DFT results

With r2SCAN+rVV10, we obtain for an otherwise bare anatase TiO2(001) slab carrying 1.6 adsorbed HF per nm² (1.28 nm² supercell) (remark: a rebuilt layer, which a real surface needn't reach; from a provisional projection; the starting surface has a lower form) an ICOHP(F-Ti), mean for added F bonded to 1 Ti of -5.39 eV and a ⟨ICOBI⟩(F–Ti), added F, CN_Ti = 1 of 0.75.